Calculated properties

According to GGA-PBEsol, InAlO₃ (R-3, no. 148) has an E_f of -2.4 eV atom⁻¹.